When electrons in LiBiF6 (space group R-3) is calculated with HSE06 with spin–orbit coupling, the S (300 K, doping 1e+18 cm⁻³) is -523 μV K⁻¹, the S (300 K, doping 1e+19 cm⁻³) is -327 μV K⁻¹, the S (300 K, doping 1e+20 cm⁻³) is -147 μV K⁻¹ and the S (300 K, doping 1e+21 cm⁻³) is -41 μV K⁻¹.
When free holes in ordered Sn0.5Ge0.5O2 (space group No. 109) is calculated with r2SCAN with spin–orbit coupling, the S (300 K, doping 1e+18 cm⁻³) is 542 μV K⁻¹, the S (300 K, doping 1e+19 cm⁻³) is 346 μV K⁻¹, the S (300 K, doping 1e+20 cm⁻³) is 163 μV K⁻¹ and the S (300 K, doping 1e+21 cm⁻³) is 50 μV K⁻¹.